Computed values

According to rev-vdW-DF2, Sn_W defect in a free-standing 2H-WSe2 monolayer (remark: a lower bound, as the guest's own compounds aren't counted; not checked against measurements) has a formation energy when neutral (W-rich, with Sn from α-Sn) of 4.19 eV and a formation energy when neutral (Se-rich, with Sn from α-Sn) of 2.71 eV. At the rev-vdW-DF2 level, Ba_Mo defect in a free-standing 2H-MoS2 monolayer (remark: the same atoms are lower as another defect; not checked against measurements) shows a formation energy when neutral (from bcc Ba and bcc Mo) of 5.34 eV. According to HSE06 hybrid DFT, Sc on W's site in free-standing monolayer 2H-WS2 (remark: not checked against measurements) has a formation energy when neutral (from hcp Sc and bcc W) of 0.39 eV.